Computed values

r²SCAN+U with independent particles and HSE06's gap predicts that spinel cadmium ferrite (gap: HSE06, wavelength: 589, thickness: 30) has an optical absorption coefficient α at 589 nm of 0.00 per μm, a maximum theoretical power conversion efficiency (PCE) of a solar absorber layer 30 nm thick of 0.69 %, an IPA optical dielectric constant of 4.72 and an Abbe number (ν_d) of 13.8. r²SCAN+U with independent particles and r²SCAN+U's gap predicts that murdochite-type Ni₆MnO₈ (No. 225) (gap: own, wavelength: 589, thickness: 200) has an optical absorption coefficient α at 589 nm of 0.00 per μm, a maximum theoretical power conversion efficiency (PCE) of a solar absorber layer 200 nm thick of 5.7 % and an IPA optical dielectric constant of 5.53. r²SCAN+U with independent particles and HSE06's gap predicts that MgNi₄O₈ (No. 166) (gap: HSE06, wavelength: 589, thickness: 200) has an optical absorption coefficient α at 589 nm of 0.01 per μm, a maximum theoretical power conversion efficiency (PCE) of a solar absorber layer 200 nm thick of 7.3 % and an IPA optical dielectric constant of 6.59.